Relaxed structures from a DFT study of SiMe3(NMe2) adsorbed on bare InAs(110)

They can include metastable forms and reference structures, such as a clean host or a free molecule. Learned potentials proposed many of the starting structures, and made any amorphous part.

A slab (As30C5H15In30NSi), relaxed in r2SCAN+rVV10 with the first 24 atoms held:
82
Lattice="12.9027 0 0 0 12.1648 0 0 0 30" pbc="T T F"
As 2.15 1.718 5.001
As 6.451 1.719 5
As 10.752 1.718 5.001
As 2.151 7.801 5
As 6.451 7.801 5
As 10.752 7.801 5
In 0 0.429 5.724
In 4.301 0.43 5.723
In 8.601 0.43 5.723
In 0 6.512 5.723
In 4.301 6.512 5.723
In 8.602 6.512 5.723
In 2.15 3.001 7.326
In 6.451 3 7.326
In 10.753 3.001 7.326
In 2.151 9.083 7.326
In 6.451 9.083 7.326
In 10.752 9.083 7.326
As 0 4.536 7.421
As 4.301 4.535 7.42
As 8.602 4.535 7.42
As 0 10.617 7.421
As 4.301 10.618 7.421
As 8.602 10.618 7.421
As 2.155 1.512 9.541
As 6.442 1.513 9.537
As 10.747 1.517 9.547
In 0.008 6.105 9.548
In 4.299 6.102 9.545
In 8.609 6.109 9.543
As 2.158 7.661 9.58
As 6.448 7.653 9.575
As 10.759 7.653 9.567
In 0 12.14 9.574
In 4.298 12.114 9.621
In 8.594 12.138 9.575
As 0.002 4.498 11.635
As 4.299 4.506 11.641
As 8.608 4.525 11.642
In 6.457 2.999 11.726
As 0.012 10.61 11.737
As 8.582 10.616 11.744
In 2.161 2.971 11.75
In 10.752 2.994 11.753
In 2.187 9.095 11.842
In 6.405 9.097 11.825
In 10.746 9.095 11.814
As 4.301 10.7 11.863
In 12.846 6.436 13.344
In 0.011 0.457 13.392
In 8.617 0.485 13.378
In 4.278 6.436 13.366
In 8.599 6.464 13.359
In 4.346 0.424 13.771
As 2.122 1.8 14.101
As 10.771 1.753 14.105
As 6.528 1.858 14.077
As 2.099 7.669 14.095
As 6.436 7.706 14.104
As 10.735 7.755 14.114
H 4.204 9.62 14.791
H 6.349 10.65 15.068
H 2.731 10.4 15.381
C 3.765 10.166 15.628
N 4.534 11.406 15.862
C 5.965 11.058 16.007
H 6.544 11.946 16.264
H 4.024 2.448 16.448
H 1.6 0.36 16.508
H 3.78 9.5 16.499
H 6.105 10.295 16.779
H 5.587 1.984 17.124
Si 3.94 0.128 17.329
C 4.507 1.895 17.256
C 2.087 12.15 17.409
H 1.761 11.122 17.582
H 1.728 0.591 18.246
H 4.245 2.385 18.198
H 4.482 10.379 18.844
C 4.67 11.455 18.832
H 5.746 11.612 18.921
H 4.203 11.874 19.728

A slab (As30C5H15In30NSi), relaxed in r2SCAN+rVV10 with the first 24 atoms held:
82
Lattice="12.9027 0 0 0 12.1648 0 0 0 30" pbc="T T F"
As 2.15 1.718 5.001
As 6.451 1.719 5
As 10.752 1.718 5.001
As 2.151 7.801 5
As 6.451 7.801 5
As 10.752 7.801 5
In 0 0.429 5.724
In 4.301 0.43 5.723
In 8.601 0.43 5.723
In 0 6.512 5.723
In 4.301 6.512 5.723
In 8.602 6.512 5.723
In 2.15 3.001 7.326
In 6.451 3 7.326
In 10.753 3.001 7.326
In 2.151 9.083 7.326
In 6.451 9.083 7.326
In 10.752 9.083 7.326
As 0 4.536 7.421
As 4.301 4.535 7.42
As 8.602 4.535 7.42
As 0 10.617 7.421
As 4.301 10.618 7.421
As 8.602 10.618 7.421
As 2.153 1.504 9.536
As 6.441 1.512 9.537
As 10.747 1.518 9.55
In 4.296 6.109 9.537
In 8.612 6.11 9.543
In 0.009 6.104 9.551
As 2.157 7.667 9.581
As 6.45 7.653 9.574
As 10.762 7.656 9.57
In 4.3 12.109 9.629
In 8.594 12.139 9.571
In 12.9 12.136 9.576
As 0.007 4.5 11.642
As 4.286 4.5 11.62
As 8.608 4.522 11.639
In 2.159 2.957 11.746
In 6.447 3.007 11.719
As 0.015 10.613 11.745
As 8.579 10.62 11.737
In 10.757 2.997 11.756
In 2.191 9.099 11.846
In 6.404 9.092 11.826
In 10.744 9.102 11.818
As 4.308 10.703 11.881
In 12.846 6.442 13.349
In 0.027 0.462 13.402
In 8.624 0.492 13.37
In 4.262 6.416 13.351
In 8.595 6.458 13.358
In 4.382 0.422 13.801
As 2.144 1.802 14.105
As 10.779 1.754 14.108
As 6.54 1.884 14.073
As 2.106 7.671 14.098
As 6.416 7.678 14.093
As 10.727 7.756 14.116
H 6.994 10.708 14.754
H 4.503 9.586 15.134
H 2.893 10.322 15.071
C 3.785 10.195 15.689
C 7.311 10.807 15.793
H 8.129 11.533 15.852
N 4.365 11.516 16.01
H 7.706 9.834 16.092
H 2.412 0.083 16.351
H 3.487 9.649 16.591
C 3.388 0.095 16.837
Si 5.925 11.356 16.922
H 3.695 1.133 16.953
H 6.276 1.655 17.017
C 6.3 0.826 17.727
H 5.566 9.056 17.802
H 3.281 11.801 17.828
H 7.311 0.784 18.143
C 5.684 10.05 18.236
H 5.616 1.048 18.549
H 6.578 10.025 18.866
H 4.832 10.244 18.89

A slab (As30C5H15In30NSi), relaxed in r2SCAN+rVV10 with the first 24 atoms held:
82
Lattice="12.9027 0 0 0 12.1648 0 0 0 30" pbc="T T F"
As 2.15 1.718 5.001
As 6.451 1.719 5
As 10.752 1.718 5.001
As 2.151 7.801 5
As 6.451 7.801 5
As 10.752 7.801 5
In 0 0.429 5.724
In 4.301 0.43 5.723
In 8.601 0.43 5.723
In 0 6.512 5.723
In 4.301 6.512 5.723
In 8.602 6.512 5.723
In 2.15 3.001 7.326
In 6.451 3 7.326
In 10.753 3.001 7.326
In 2.151 9.083 7.326
In 6.451 9.083 7.326
In 10.752 9.083 7.326
As 0 4.536 7.421
As 4.301 4.535 7.42
As 8.602 4.535 7.42
As 0 10.617 7.421
As 4.301 10.618 7.421
As 8.602 10.618 7.421
As 2.161 1.513 9.537
As 6.448 1.512 9.541
As 10.759 1.517 9.548
In 4.304 6.102 9.545
In 8.594 6.104 9.547
In 12.896 6.111 9.544
As 2.155 7.654 9.575
As 6.444 7.662 9.58
As 10.745 7.654 9.567
In 0.009 12.137 9.574
In 4.305 12.114 9.622
In 8.603 12.14 9.574
As 4.304 4.507 11.641
As 8.601 4.498 11.635
As 12.897 4.527 11.642
In 2.146 3 11.724
As 0.02 10.616 11.744
As 8.591 10.611 11.738
In 6.442 2.972 11.75
In 10.754 2.995 11.753
In 2.198 9.097 11.825
In 6.416 9.096 11.842
In 10.759 9.095 11.815
As 4.302 10.701 11.864
In 8.66 6.436 13.344
In 8.591 0.458 13.393
In 12.888 0.485 13.377
In 4.325 6.436 13.366
In 0.005 6.465 13.36
In 4.257 0.428 13.769
As 6.481 1.802 14.102
As 10.735 1.754 14.105
As 2.074 1.86 14.075
As 2.168 7.706 14.104
As 6.504 7.67 14.095
As 10.771 7.756 14.115
H 4.422 9.627 14.795
H 2.268 10.642 15.057
H 5.886 10.422 15.389
C 4.853 10.179 15.632
N 4.072 11.412 15.861
C 2.643 11.052 15.998
H 2.056 11.935 16.254
H 4.552 2.458 16.444
H 6.995 0.399 16.532
H 4.841 9.514 16.505
H 2.506 10.287 16.768
H 2.989 1.985 17.111
Si 4.649 0.142 17.331
C 4.068 1.903 17.25
C 6.503 0.016 17.427
H 6.837 11.156 17.6
H 4.321 2.398 18.193
H 6.847 0.622 18.27
H 4.115 10.391 18.846
C 3.914 11.465 18.829
H 2.836 11.608 18.907
H 4.367 11.891 19.729

A slab (As30C5H15In30NSi), relaxed in r2SCAN+rVV10 with the first 24 atoms held:
82
Lattice="12.9027 0 0 0 12.1648 0 0 0 30" pbc="T T F"
As 2.15 1.718 5.001
As 6.451 1.719 5
As 10.752 1.718 5.001
As 2.151 7.801 5
As 6.451 7.801 5
As 10.752 7.801 5
In 0 0.429 5.724
In 4.301 0.43 5.723
In 8.601 0.43 5.723
In 0 6.512 5.723
In 4.301 6.512 5.723
In 8.602 6.512 5.723
In 2.15 3.001 7.326
In 6.451 3 7.326
In 10.753 3.001 7.326
In 2.151 9.083 7.326
In 6.451 9.083 7.326
In 10.752 9.083 7.326
As 0 4.536 7.421
As 4.301 4.535 7.42
As 8.602 4.535 7.42
As 0 10.617 7.421
As 4.301 10.618 7.421
As 8.602 10.618 7.421
As 2.147 1.547 9.565
As 6.453 1.543 9.554
As 10.755 1.547 9.565
In 0.001 6.078 9.567
In 4.294 6.083 9.558
In 8.609 6.083 9.559
As 2.147 7.636 9.565
As 6.452 7.625 9.557
As 10.757 7.635 9.566
In 0 12.158 9.566
In 4.299 12.163 9.564
In 8.605 12.16 9.568
As 0.003 4.534 11.711
As 4.294 4.525 11.687
As 8.61 4.525 11.69
As 0.001 10.619 11.717
As 4.304 10.63 11.709
As 8.599 10.621 11.712
In 2.148 2.989 11.807
In 6.451 3.002 11.779
In 10.758 2.992 11.806
In 2.159 9.094 11.799
In 6.448 9.09 11.78
In 10.749 9.09 11.803
In 0.003 0.431 13.416
In 8.599 0.404 13.449
In 0.003 6.515 13.401
In 4.291 6.496 13.377
In 8.619 6.496 13.382
In 4.312 0.404 13.46
As 2.153 1.716 14.138
As 10.754 1.716 14.133
As 6.457 1.751 14.095
As 2.159 7.801 14.124
As 6.454 7.767 14.083
As 10.751 7.798 14.129
H 7.614 10.554 15.175
H 4.601 11 15.261
H 8.256 12.008 16.023
H 4.837 9.458 16.084
C 8.093 10.926 16.088
H 9.062 10.43 16.189
C 4.528 10.489 16.261
H 3.465 10.501 16.524
H 4.875 0.959 16.67
H 6.566 8.193 17.064
N 5.331 11.134 17.254
C 4.854 0.304 17.556
Si 6.957 10.601 17.563
H 3.817 0.268 17.91
C 6.94 8.771 17.911
H 7.954 8.419 18.116
H 5.461 0.769 18.331
H 7.766 0.439 18.814
H 6.319 8.544 18.781
C 7.622 11.543 19.028
H 8.596 11.135 19.307
H 6.966 11.457 19.897
